LAK on r2SCAN geometries run on amorphous InGaZnO₄ generated with a cooling rate of 270 K/ps, Ga atom (bonded to 4 O; 3.06 Å from the defect) at an O vacancy (charge +2; the missing O was bonded to 1 Ga and 2 Zn; nearest metals Ga at 2.0 Å, Ga at 3.0 Å, Zn at 3.0 Å, Zn at 3.0 Å and Ga at 3.1 Å) (remark: such values missed their lab check; a learned potential made the glass; includes a lasting rearrangement of the glass) finished: quadrupole coupling C_Q of ⁷¹Ga = 25.7 MHz